DFT results

bulk InAs (F-43m) in which 3.12% of the indium sites are occupied by manganese (impurity density 5.6×10²⁰ cm⁻³), periodic dopant array, charge state q = 0, cell fixed to the undoped r2SCAN+rVV10 lattice, no SOC by r²SCAN (remark: not checked against measurements) → manganese character of the conduction band edge 0.7 %, exchange splitting of the conduction band minimum (minority minus majority spin) 0.025 eV
4H-SiC (P63mc) with Mn on 2.78% of the Si sites (1.3×10²¹ cm⁻³), periodic array of neutral dopants, site beside 4 C (quasi-cubic), at the undoped r2SCAN lattice, site symmetry 3m, no spin-orbit coupling by r²SCAN (remark: not checked against measurements; another form is close in energy, and other methods may prefer it) → manganese character of the conduction band edge 30 %, exchange splitting of the conduction band minimum (minority minus majority spin) -0.297 eV